Calculated properties

We ran r2SCAN on Ir (fcc) sigma-9 (221)[1-10] symmetric tilt boundary containing P (solute concentration at the boundary of 1 atom/0.89 nm²) (remark: not checked against measurements) and found that its solute energy at the most stable free-surface site on either side of the fracture, relative to substitutional solution in bulk Ir (negative = segregates) is -3.65 eV.